First-principles data

Ta2ScK3O9 (P-3m1) was studied in r²SCAN, where its density of states within about 0.4 eV of the Fermi energy equals 0.552 states/eV per atom.
Within GAM, MgZr2Mo (P4/mmm) is found to have a density of states within about 0.4 eV of the Fermi energy of 0.976 states/eV per atom.
Within AM05, TiIrCoAl (F-43m) is found to have a density of states within about 0.4 eV of the Fermi energy of 0.569 states/eV per atom, a spin polarization around the Fermi energy of 29.80 % and a maximum local spin moment of 0.920 μB.
Within r²SCAN, the neutral v_Zr defect (next to 6 Al, 7 Au and 1 Ni) in Al2Au3NiZr2 (P3m1) (simulation box of 32 atoms) is found to have a density of states within about 0.4 eV of the Fermi energy of 0.433 states/eV per atom.
Ta4CuGa (P4/mcc) was studied in HSE, where its density of states within about 0.4 eV of the Fermi energy equals 0.561 states/eV per atom.
Within r²SCAN, the Ir_Rh defect in Al3RhMg2 (R-3m) (12.5% Ir doping) is found to have a density of states within about 0.4 eV of the Fermi energy of 0.334 states/eV per atom.
Within HSE, Zn2SrGeSi (I4mm) is found to have a density of states within about 0.4 eV of the Fermi energy of 0.158 states/eV per atom.
The As_S defect in Zr3SSe4Te (P3m1) (substituted fraction x = 1/4) was studied in r2SCAN+rVV10 (remark: doubtful: the average over energy may be far from the value at the Fermi level itself, and can even change the other way), where its density of states within about 0.4 eV of the Fermi energy equals 0.125 states/eV per atom.